First-principles data

Formula	Space group	System	Method	Remark	Result
hexagonal wurtzite-phase CdSe, space group P6₃mc (No. 186), with I on 6.25% of the Se sites (1.1×10^21 cm^-3)	-	without spin-orbit coupling, r2SCAN+rVV10 cell size and shape kept as before doping, periodically spaced neutral dopants	TASK on r²SCAN geometries	not checked against measurements	number of free electrons donated by each dopant atom 1
BSG dielectric containing four boron atoms per 15 silicon atoms (represented by Si30B8O72)	-	one NH3 molecule, at one cell's bottleneck, in a ring of 7 Si and 7 O atoms, centred 1.85 Å from the nearest atom of the undisturbed glass, closest contact H to O 2.01 Å, at the transition state	r²SCAN+rVV10	the glass is a bond-switching model; a lower path may be missing	7th highest harmonic normal-mode frequency of the gas species with the glass network fixed 600 cm^-1; 8th highest harmonic normal-mode frequency of the gas species with the glass network fixed 450 cm^-1; 9th highest harmonic normal-mode frequency of the gas species with the glass network fixed 320 cm^-1; 10th highest harmonic normal-mode frequency of the gas species with the glass network fixed 300 cm^-1; 11th highest harmonic normal-mode frequency of the gas species with the glass network fixed 180 cm^-1
clean Ir(111)	-	band of the rock of CH3 bonded to C (mixed with the wag of CH2 bonded to C and Zn; the 2nd highest in wavenumber of 3 such; one mode per cell) at the reacting site before the step ZnEt* → Zn* + Et* (earlier: ZnEt2 dissociates at its bond to Et), supercell cross-section 1.0 nm²	rev-vdW-DF2	not checked against measurements	out-of-plane IR intensity per cell 50 km/mol
HfSiO4	I41/amd	P-Al pair (P_Si–Al_Si), charge +1, spin 1/2, about Cs symmetry, nucleus: Al with 4 O at 1.70 to 1.81 Å, part of the defect, 1.81 Å from the atom with the most spin	HSE	the isotropic part lacks core polarization	smallest-magnitude principal value of the ²⁷Al hyperfine tensor -19.0 MHz; aluminum-27 A-tensor principal value ranked second by magnitude -22.9 MHz; aluminum-27 A-tensor principal value with the largest magnitude -23.8 MHz
interstitial-mechanism diffusion of O along the Σ5 (310)/[001] symmetric tilt grain boundary of RhAl (CsCl type)	-	-	r²SCAN	not checked against measurements	defect segregation energy, E_seg, from the RhAl bulk to the boundary (negative for attraction) -2.87 eV
Si2N2O	Cmc21	sinoite-type, axes ordered c < b < a, [001] uniaxial tension, transverse and shear stresses relaxed	r²SCAN	-	ΔV/V0 at 15% tensile strain 11.0 %; ΔV/V0 at 17.5% tensile strain 12.5 %; ΔV/V0 at 20% tensile strain 14.2 %; ΔV/V0 at 22.5% tensile strain 15.5 %; ΔV/V0 at 25% tensile strain 17.3 %
fluorinated m-HfO2(-111) (18.3 F/nm²)	-	one impact of a neutral 25 eV Ne atom, θi = 0°, b = 1.14 Å from F at +1.0 Å and 1.30 Å from Hf at −0.5 Å relative to the top, T_slab = 0 K	r²SCAN molecular dynamics	one trajectory, not a mean	largest recoil energy imparted to any one fluorine atom of the target 5.14 eV
the gas-phase dissociative ionization e⁻ + GaF3(NCMe) → GaF3⁺ + MeCN + 2 e⁻	-	NCMe: acetonitrile	CCSD(T)//ωB97X-D3(BJ)	not checked against measurements	thermodynamic energy threshold E_thr at 0 K 15.38 eV